First-principles data

When a single Cu adatom on Cu(100) with 25% of the surface-layer atoms replaced by Ga is calculated with r2SCAN+rVV10 (remark: this method missed its lab check on metal adatoms; the added element's arrangement is assumed), the adsorption energy from the free atom (negative if bound) is -3.343 eV.